According to RPBE ΔSCF on r²SCAN+rVV10 geometries, a surface Ir atom (bonded to 9 Ir, and to Cl of the adsorbate; 1.2 Å below the adsorbate-free surface's top heavy atom) beside reacted HCl (split into Cl (on Ir) and H (on Ir)) on Ir(111), with a quarter layer of O in fcc hollows (2×2) (coverage 0.98 per nm²) (remark: other products may be lower) has a binding energy of the Ir 4f7/2 photoemission line (zero at the Fermi level, calibrated using one measured line) of 60.59 eV and an Ir 4f7/2 core-level shift with respect to the substrate line of -0.22 eV.